Simulation summary

compound, symmetry, case, theory, remark, result
hexagonal WO3, P6/mmm, -2% biaxial strain parallel to (10-10), SevenNet-0 (machine-learned potential), -, "energy relative to the unstrained cell 18.13 meV/atom; mean in-plane stress, positive in tension -9.634 GPa"
Ti3TaNb4Ru8, P4mm, +0.5% biaxial strain parallel to (100), DFT-PBE, doubtful, energy relative to the unstrained cell 0.730 meV/atom
w-BN, -, "+2% biaxial strain parallel to (10-10), zero out-of-plane strain", DFT-PBEsol, -, "energy relative to the unstrained cell 14.47 meV/atom; mean in-plane stress, positive in tension 19.40 GPa"
Cd3SeTe2, C2, +1.5% biaxial strain parallel to (001), bond-order (force field), doubtful: it relaxed to a cell whose proportions differ from the given one's by over 8%, "energy relative to the unstrained cell 1.569 meV/atom; mean in-plane stress, positive in tension 0.599 GPa"
Bi2SbGaTe6, Cm, +1% biaxial strain parallel to (100), rev-vdW-DF2, -, "energy relative to the unstrained cell 1.030 meV/atom; mean in-plane stress, positive in tension 0.527 GPa"
Ga3P2As, P-4m2, uniaxial strain ε = +2.25% along [100], DFT-PBEsol, -, "energy relative to the unstrained cell 3.965 meV/atom; uniaxial stress, positive in tension 2.761 GPa"
PtCu2, C2/m, +1% biaxial strain parallel to (001), PET-MAD-S 1.6 (machine-learned potential), -, "energy relative to the unstrained cell 2.185 meV/atom; mean in-plane stress, positive in tension 2.728 GPa"
dolomite-type SrB2SnO6, R-3, "+3% biaxial strain in the (0001) plane, other dimensions held", PET-MAD-S 1.6 (machine-learned potential), -, "energy relative to the unstrained cell 20.94 meV/atom; mean in-plane stress, positive in tension 8.832 GPa"
HgZnTe2, P3m1, +1.5% biaxial strain in the (0001) plane, Stillinger-Weber (force field), -, "energy relative to the unstrained cell 3.643 meV/atom; mean in-plane stress, positive in tension 1.255 GPa"
2H delafossite CuInO2, -, "uniaxial strain ∥ [0001]: +3%, transverse dimensions constant", DFT-PBEsol, doubtful, energy relative to the unstrained cell 11.88 meV/atom
CaCdAsI, Pmm2, uniaxial strain ε = +2% along [001], PBE+D4, -, "energy relative to the unstrained cell 0.431 meV/atom; uniaxial stress, positive in tension 0.193 GPa"
CoFe, P-6m2, "+4.5% shear, axes [0001] and [11-20]", MEAM (force field), not the ground state, energy relative to the unstrained cell 4.902 meV/atom; shear stress 3.002 GPa